Calculated properties

HSE06 run on interfacial Si vacancy (V_Si) at SiO2/Si(001), model 3, 3.4 Å into the Si from interface 1 (remark: one site in one model; one charge is only metastable; includes a wider rearrangement of the stack; this method missed its lab check) finished: -1/-2 CTL with respect to the VBM of Si = 1.30 eV
HSE06 run on N vacancy with added 2 F near the interface of Si3N4 on Si(001), 0.1 Å into the Si from interface 1 (remark: one site in one model; one charge is only metastable; this method missed its lab check) finished: 0/-1 CTL with respect to the VBM of Si = 1.28 eV
r2SCAN run on B substituting for the Si atom at a dangling-bond site (three Si back bonds) near the HfO2/Si(001) interface, 0.6 Å into the Si from interface 1, the upper (001) face of Si against HfO2 (remark: one site in one model; the same calculation in HSE06 missed its lab check) finished: 0/-1 CTL with respect to the VBM of Si = 0.56 eV
TASK run on an N vacancy near the interface of Si2N2O on Si(001), 0.4 Å into the Si from interface 2, at a site bonded to 3 Si (remark: one site in one model; the same calculation in HSE06 missed its lab check) finished: +1/-1 CTL with respect to the VBM of Si = 0.99 eV
TASK run on a Si dangling bond (backed by three Si) near the interface of Al2O3 on Si(001), 0.6 Å into the Si from interface 2, the lower (001) face of Si against Al2O3 (remark: one site in one model; the same calculation in HSE06 failed its lab check) finished: 0/-1 CTL with respect to the VBM of Si = 0.39 eV
HSE06 run on O vacancy near the interface of Hf0.5Zr0.5O2/SiO2 on Si(001), 0.1 Å into the amorphous Hf0.5Zr0.5O2 from interface 3, the second interface of SiO2 with Hf0.5Zr0.5O2, at a site bonded to 1 Si + 1 Zr (remark: one site in one model; one charge is only metastable; a lower structure may be missing; this method missed its lab check) finished: +2/0 CTL with respect to the VBM of Si = -0.18 eV, distance of the (+2/0) trap level below E_C of Si = 1.31 eV, +2/0 trap level above the valence band edge of amorphous Hf0.5Zr0.5O2 = 3.10 eV, trap level (+2/0) below E_C of a-Hf0.5Zr0.5O2 = 2.21 eV, +2/0 trap level above the valence band edge of amorphous SiO2 = 3.67 eV, trap level (+2/0) below E_C of a-SiO2 = 3.80 eV
TASK run on O vacancy with added NH near the interface of Si4O5N2 on Si(001), 0.3 Å into the amorphous Si4O5N2 from interface 1 (remark: one site in one model; a metastable level in HSE06; the passivant doesn't stay bonded at the defect; its rebonding leaves an atom further out short of a bond; the same calculation in HSE06 missed its lab check) finished: -1/-2 CTL with respect to the VBM of Si = 0.90 eV
r2SCAN run on interstitial H near the interfaces of HfO2 on an interfacial SiO2 layer on Si(110), 2.7 Å into the amorphous SiO2 from interface 3, the second interface of SiO2 with HfO2, bonded to 1 O at charge +1, bonded to 2 Hf at charge -1 (remark: one site in one model; one charge is only metastable; its depth differs with its charge; the same calculation in HSE06 missed its lab check) finished: +1/0 CTL with respect to the VBM of Si = 3.05 eV, 0/-1 CTL with respect to the VBM of Si = -1.84 eV
HISS run on Si dangling bond with two Si and one O back bonds near the interface of Si(001) with a ZrO2/SiO2 stack, 0.6 Å into the Si from interface 1, the upper (001) face of Si against SiO2 (remark: one site in one model; one charge is only metastable; the same calculation in HSE06 failed its lab check) finished: 0/-1 CTL with respect to the VBM of Si = 1.69 eV